Computed values

Formula; Space group; Method; Average imaginary part of the interband relative permittivity (800–2500 nm)
tetragonal MgRuZn2; No. 123; r2SCAN; 21
tetragonal Mg2Ta2FeCoIr2; No. 115; r2SCAN; 27
Ti5GaAl4; P4/mmm; r2SCAN; 25
orthorhombic Sn2GeAsP2; No. 42; r2SCAN; 12
Hf5AlPb2; I4/mcm; r2SCAN; 35
tetragonal Rh2CuGe; No. 123; r2SCAN; 29
hexagonal CaTaB4; No. 191; r2SCAN; 12
monoclinic CaY3Pt4; No. 6; r2SCAN; 29